First-principles data

Formula  Space group  Case  Functional  Volume [Å³/atom]
AlFe2Cr  Fm-3m, No. 225  -  PBEsol  11.0
ordered PtGe0.5Si0.5  P4/mmm, No. 123  pressurized to 4 GPa  PBE  15.4